According to rev-vdW-DF2//r²SCAN+rVV10, the reaction I* + H* → HI(g) (recombinative desorption) at two neighbouring top atoms (Si-I and Si-H) on hydrogen-passivated silicon (111) surface outside the reaction site (1.15 nm² simulation cell) (remark: not checked against measurements) has a reaction energy (to the separated products) of 3.29 eV.
According to optB88-vdW//rev-vdW-DF2, the elementary step NH<sub>2</sub>* + * → NH* + H* on Ru(10-15) (remark: not checked against measurements) has a reaction energy (each species adsorbed separately) of 0.01 eV.
At the r²SCAN+rVV10//rev-vdW-DF2 level, B–O bond scission of BO* to B* + O* over Mo(111) (remark: not checked against measurements) shows a reaction energy (each species adsorbed separately) of 0.31 eV.
At the optB88-vdW//r²SCAN+rVV10 level, the reaction [C4H9N]H* + HfCl4 → [C4H9N]HfCl3* + HCl at a full inhibitor layer of butylamine (bound by BuNH2 → C4H10N* + ½ H2; 6.1 per nm²), less one molecule per cell, on clean W(110) (1.48 nm² periodic slab model) (remark: not checked against measurements; the separated products may be too high) shows a reaction energy (from the separated reactants to the separated products) of 1.50 eV.
At the r²SCAN+rVV10//rev-vdW-DF2 level, SiH<sub>4</sub>* → SiH<sub>3</sub>* + H* on Si-terminated C54-TiSi<sub>2</sub>(111) with 7.3 Cl/nm² preadsorbed (periodic surface cell of 1.36 square nanometres) (remark: not checked against measurements; the surface itself rearranges; the layer rearranges into a lower form than its reference; an adsorbed state may be short-lived; the layer has a lower arrangement that the search missed; may include a further rebuilding of the surface) shows a reaction energy (each species adsorbed separately) of -0.63 eV.
According to RPBE//rev-vdW-DF2, the reaction SiCl3I* → SiCl3* + I* on Ni/Si-terminated NiSi(111) (remark: not checked against measurements) has a reaction energy (each species adsorbed separately) of -1.45 eV.
According to r²SCAN+rVV10//rev-vdW-DF2, Mo–I bond cleavage (MoI* → Mo* + I*) on the Si termination of hexagonal MoSi<sub>2</sub>(10-11) (remark: this method puts whole depositions too far uphill; the surface itself rearranges) has a reaction energy (each species adsorbed separately) of 0.83 eV.
At the HSE06-D3(BJ)//r²SCAN+rVV10 level, the reaction O-H* + MoO2Cl2 → O-MoOCl2(OH)* at a full inhibitor layer of aniline (bound by aniline + OH* → C6H6N* + H2O; 3.9 per nm²), less one molecule per cell, on amorphous Ta2O5 with 4.7 OH per nm² (1.27 nm² cell) (remark: not checked against measurements; one patch of a glass that a learned potential made; the slab has a lower form) shows a reaction energy (from the separated reactants to the adsorbed products) of -0.88 eV.
According to r²SCAN+rVV10, the etch step *ReO3 + *F → ReO3F(g) (the Re is an adatom, and takes F from the terrace) on Re(0001) with 3.8 F per nm² on its terrace (1.05 nm² cell) (remark: not checked against measurements) has a reaction energy (to the separated products) of 3.62 eV, a reaction energy (to the adsorbed product in its lowest form found) of 0.44 eV and a desorption energy of the gaseous product (from its lowest adsorbed form found) of 3.18 eV.
At the r²SCAN+rVV10 level, the reaction GeH4 → GeH3* + H* (dissociative adsorption) on clean Ir(111) (1.02 nm² simulation cell) (remark: not checked against measurements) shows a reaction energy (from the separated reactants to the product, at the best site found) of -1.72 eV.
At the r²SCAN+rVV10 level, the reaction [C6H4N3]* + MoCl5 → Cl* + [C6H4N3]MoCl4 at a full inhibitor layer of benzotriazole (bound by benzotriazole + OH* → C6H4N3* + H2O; 3.6 per nm²), less one molecule per cell, on a-Al<sub>2</sub>O<sub>3</sub> with a surface OH coverage of 7.2 per nm² (1.11 nm² periodic slab model) (remark: not checked against measurements; one patch of a glass that a learned potential made; the slab has a lower form) shows a reaction energy (from the separated reactants to the separated products) of 0.47 eV.
At the RPBE//rev-vdW-DF2 level, the bond-breaking step that turns adsorbed CHNH<sub>2</sub> into adsorbed CNH<sub>2</sub> plus hydrogen adatom on Al/Ni-terminated NiAl(110) (remark: not checked against measurements) shows a reaction energy (each species adsorbed separately) of 0.06 eV.
At the RPBE//r²SCAN+rVV10 level, the reaction Ge-O-H* + Hf(NMe2)4 → Ge-O-Hf(NMe2)3* + HNMe2 (next cycle's ligand exchange; following O-H* + GeCl4 → O-GeCl3* + HCl and then O-GeCl3* + H2O → O-GeCl2(OH)* + HCl and then O-GeCl2(OH)* + H2O → O-GeCl(OH)2* + HCl and then O-GeCl(OH)2* + H2O → O-Ge(OH)3* + HCl; the grafted Ge is bonded to one O of the surface) on low-cristobalite SiO<sub>2</sub>(101) with 4.9 single silanol groups per square nanometre (1.63 nm² simulation cell) (remark: not checked against measurements; other bonds change too) shows a reaction energy (from the separated reactants to the separated products) of -0.27 eV.
According to r²SCAN+rVV10//rev-vdW-DF2, the reaction Mo((CH3)3CN)2(N(CH3)2)2(NH)* → Mo((CH3)3CN)2(HN(CH3)2)(N(CH3)2)N* on Mo/N-terminated β-Mo2N(001) (remark: this method puts whole depositions too far uphill) has a reaction energy (each species adsorbed separately) of 0.08 eV.
At the rev-vdW-DF2 level, the reaction Al(N(CH3)2)2Cl* → Al(N(CH3)2)Cl* + N(CH3)2* on Al-terminated Al3Ti(110) (remark: this method puts whole depositions too far uphill) shows a reaction energy (each species adsorbed separately) of 0.04 eV.
According to RPBE//rev-vdW-DF2, the bond-breaking step that turns adsorbed CH<sub>3</sub>C(CH<sub>3</sub>)NCCHN into adsorbed CH<sub>3</sub>C(CH<sub>2</sub>)NCCHN plus hydrogen adatom on Al/Co-terminated CoAl(110) (remark: not checked against measurements) has a reaction energy (each species adsorbed separately) of 0.36 eV.
At the r²SCAN+rVV10//rev-vdW-DF2 level, the elementary step CH<sub>3</sub>C(O)O* + * → CH<sub>3</sub>CO* + O* on Rh(111) (remark: not checked against measurements; the slab's lower magnetic state isn't used) shows a reaction energy (each species adsorbed separately) of 0.21 eV.
According to rev-vdW-DF2, CH<sub>2</sub>N* -> HCN* + H* on IrSi(011) with Si termination, in the b < a < c setting (remark: not checked against measurements) has a reaction energy (each species adsorbed separately) of 0.03 eV.
According to r²SCAN+rVV10, the reaction [C6H6N]* + MoO2Cl2 → Cl* + [C6H6N]MoO2Cl at a full inhibitor layer of aniline (bound by aniline + OH* → C6H6N* + H2O; 4.2 per nm²) on a-HfO<sub>2</sub> with a surface OH coverage of 6.7 per nm² (1.19 nm² periodic slab model) (remark: not checked against measurements; in the adsorbed product the ligand only bridges to the surface; one patch of a glass that a learned potential made) has a reaction energy (from the separated reactants to the adsorbed products) of 0.00 eV.
According to HSE06-D3(BJ)//r²SCAN+rVV10 with a ωB97M-V cluster correction, the reaction Si-H* + MoOCl4 → Si-(MoOCl4·H)* on 4H-SiC(0001) surface with each outermost Si atom capped by a single H (0.98 nm² periodic slab model) (remark: not checked against measurements; on the hexagonally stacked one of this polytype's two terraces) has a reaction energy (from the separated reactants to the adsorbed products) of -0.83 eV.
At the rev-vdW-DF2 level, W(CH<sub>3</sub>)<sub>6</sub>(ads) → W(CH<sub>2</sub>)(CH<sub>3</sub>)<sub>5</sub>(ads) + H(ads) on Si-terminated tetragonal WSi<sub>2</sub>(112) (remark: this method puts whole depositions too far uphill) shows a reaction energy (each species adsorbed separately) of -1.09 eV.
According to r²SCAN+rVV10, the reaction In-O + H2O → In-OH + H-O of one molecule with one In-O bond in amorphous In2O3 (at one 2.07 Å bond picked for a low transition state and for a low product, with the attacked In bonded to 5 O, and the leaving O to 3 In at angles of 90° and 143° to the bond) (remark: this method missed its lab check on reaction energies; a learned potential made the glass; other bonds change too; the search is unsure in glasses with a metal; the attacked bond doesn't fully break) has a reaction energy (from the free gas and the empty glass, negative if favourable) of -0.64 eV.
At the HSE06-D3(BJ)//r²SCAN+rVV10 with a CCSD(T) cluster correction level, the etch step (*N)2(*NH)SiBr + HF(g) → (*N)2SiBrF···*NH2 (HF adding across the Si-N back bond (to *NH)) on β-Si3N4(0001) with 6.0 NH2 and 6.0 NH per nm² (1.50 nm² cell) (remark: not checked against measurements; other bonds change too; the product isn't quite the equation's) shows a reaction energy (from the separated reactants to the product) of -0.74 eV.
At the RPBE//r²SCAN+rVV10 level, the reaction SiH3CH3(g) → SiH2CH3* + H* (dissociative adsorption; SiH2CH3 goes to the Ge atom and H to the Si atom) at neighbouring atoms of two dimers in one row (bare Si and bare Ge) on 2×1 reconstruction of the clean Si(001) surface (2.36 nm² simulation cell) (remark: not checked against measurements; a state with two lone dangling bonds may have a lower, spin-polarized form) shows a reaction energy (from the separated reactants to the product) of -0.93 eV.